Computed values

InAu2SnBi intermetallic (C2/m), (001) slab, 8.1 Å film by hybrid DFT (HSE06) => calculated band gap 0.00 eV
Hf2TiNbN4 (R3m), (11-20) surface, 6.2 Å film by r2SCAN+D3(BJ) => work function 3.32 eV
magnesium mercury zinc telluride (MgHg2Zn3Te6) (P3m1), Va_Te^{0} center (site 5 of 6), 48-atom cell by DD-r2SCANH => calculated widest gap near the Fermi level 0.623 eV, calculated gap between filled and empty levels 0.623 eV
EuZnSbF (P4/nmm) by SevenNet-0 (machine-learned potential) => shear modulus (Hill average) 15.42 GPa, Young's modulus (Hill average) 42.03 GPa, elastic constant C11 86.01 GPa, elastic constant C12 43.40 GPa, elastic constant C13 37.63 GPa, elastic constant C33 59.57 GPa
Rh8Sn (I4/mmm), (100) surface, 8.1 Å film by optPBE-vdW => calculated band gap 0.00 eV
TaCu3Zn2 intermetallic (P4/mmm), Va_Zn^{0} center, 24-atom cell, from the pure elements by DFT (r2SCAN) (remark: doubtful) => formation energy 1.63 eV
hafnium vanadium oxide (HfV2O7) (Pa-3), Zr_V center, 1 in 8 by HSEsol => calculated widest gap near the Fermi level 3.291 eV, calculated gap between filled and empty levels 0.591 eV, net spin moment of the cell 1 μB, largest spin moment on one atom 0.295 μB
B19′ TiPd(010), 11.3 Å film by DFT (r2SCAN) => surface energy 1.95 J/m²
Au4Al (I4/m), (100) surface, 10.8 Å film by DFT (PBEsol) => surface energy 1.19 J/m²
Ta6Nb intermetallic (C2/m), (100) slab, 15.4 Å film by HSE03 (remark: doubtful: it includes the strain energy of another functional's geometry) => surface energy 2.70 J/m²
TaCo3 intermetallic (I4/mmm), (100) slab, 7.2 Å film by SevenNet-0 (machine-learned potential) => surface energy 2.29 J/m²
YPt2Cu intermetallic (P4/mmm) by hybrid DFT (HSE06) => density of states within about 0.4 eV of the Fermi level 0.132 states/eV per atom
barium titanium niobium oxide (Ba2TiNbO6) (P4/mmm) by DFT (r2SCAN) => lattice constant a 4.052 Å, lattice constant c 8.103 Å, density 6.382 g/cm³, mean distance to the nearest neighbour 2.181 Å, mean distance from Ba to its 12 nearest neighbours 2.866 Å
Mg3Zr intermetallic (P4/mmm), Va_Mg^{0} center (next to 12 Mg), 48-atom cell by DFT (r2SCAN) => density of states within about 0.4 eV of the Fermi level 0.628 states/eV per atom
InGa5TeSe5, Va_Ga^{0} center (site 4 of 5) in a sheet, 36-atom cell by HISS (remark: doubtful) => ionization energy 5.80 eV
Cu2MoSe4 (I-42m), sheet, 3 layers by optPBE-vdW => electron affinity 4.48 eV
SnGe4SiN8 (F-43m) by LAK => calculated widest gap near the Fermi level 2.912 eV, calculated gap between filled and empty levels 2.912 eV
Cs2KRbHg2Te2 (P4222) by MACE-MPA-0 (machine-learned potential) => highest zone-centre vibration of the computed cell 97.42 cm⁻¹, energy of mixing from CsRbHgTe and CsKHgTe in the P4222 structure 5.046 meV/atom
cesium sodium mercury telluride (CsNaHgTe2) (C2/m), As_Te center, 1 in 12 by r2SCAN+D4 => net spin moment of the cell 1 μB, largest spin moment on one atom 0.428 μB
Sn3Ge6Si (Cm), Al substituting for Ge (site 2 of 6), 1 in 18 by optPBE-vdW => substitution energy -0.07 eV
Hf3Pd5 intermetallic (P4/mmm) by DFT (r2SCAN) => lattice constant a 3.425 Å, lattice constant c 11.71 Å
Hf5Si3 (P63/mcm), Li substituting for Si, 1 in 12 by DFT (PBEsol) => density of states within about 0.4 eV of the Fermi level 0.540 states/eV per atom
InGaNAs(110) (Pmc21), 6.6 Å film by DFT (r2SCAN) => calculated band gap 1.23 eV
magnesium cadmium selenide (MgCdSe2) (Cm), (010) slab, 4.3 Å film by DFT (r2SCAN) => electron affinity 3.44 eV
Ba3SrNb2O9 (P-3m1) by DFT (PBEsol) => calculated band gap 3.05 eV
MnFe2Ga intermetallic (Fm-3m) by hybrid DFT (HSE06) (remark: not the ground state) => density of states within about 0.2 eV of the Fermi level 0.354 states/eV per atom, spin polarisation near the Fermi level -21.27 %, largest spin moment on one atom 2.902 μB
Ga5N2P2As (Imm2) by PET-MAD-S 1.6+D3(BJ) (machine-learned potential) => elastic Debye temperature 456.6 K
SrCa2Te3 (Immm), (001) surface, 20.4 Å film by vdW-DF3-opt2 => ionization energy 4.58 eV
TlGeI3(010) (Pnma), 6.5 Å film by DFT (r2SCAN) => electron affinity 3.77 eV
ThRh2B2C(100) (I4/mmm), 5.8 Å film by MS-B86bl => density of states within about 0.2 eV of the Fermi level 0.557 states/eV per atom
melilite-type Be2Pr2GeO7(100), 3.8 Å film by hybrid DFT (HSE06) (remark: not the ground state) => magnetic moment 0.33 μB per atom
HfNbS2Te2 (P2/m), 2D sheet, 2 layers by HSE06+D3(BJ) => calculated band gap 0.00 eV